| crystal | space group | system | method | remark | result |
|---|---|---|---|---|---|
| Pt$_{2}$YCa | Amm2 | - | PBEsol | without LO-TO splitting | highest zone-center phonon 213 cm-1 |
| Al$_{3}$Ir$_{2}$Lu | P6/mmm | - | BLYP | doubtful: it includes the strain energy of another functional's geometry | formation energy -0.84 eV/atom |
| Sc$_{3}$MgO | Pm$\bar{3}$m | - | revTPSS | - | theoretical band gap 0.00 eV |
| NiFeMn$_{2}$ | Pmm2 | pressure: 6 GPa | r²SCAN | - | longest distance from Ni to its first shell of neighbours 2.486 Å; change in volume -1.919 % |